First-principles data

When a homoepitaxial Ru adatom at the A step of Ru(0001) (square microfacet, Sb in every third edge site) is calculated with PBEsol (remark: the adatom is metastable, as it's lower once it enters or rearranges the surface; functionals disagree on its spin; the added element's arrangement is assumed), the adatom energy at the step bottom relative to the terrace is -1.301 eV.

We ran r2SCAN+rVV10 on an Cu self-adatom at a close-packed step on Cu(100), Zn impurities filling alternate edge positions (remark: the added element's arrangement is assumed) and found that its adatom energy at the step bottom relative to the terrace is -0.422 eV.

When a single Rh adatom at an A step (with a square microfacet), with Mn in every second site of its edge, of Rh(111) is calculated with PBEsol (remark: the adatom is metastable, as it's lower once it enters or rearranges the surface; the added element's arrangement is assumed), the adatom energy at the step bottom relative to the terrace is -1.268 eV.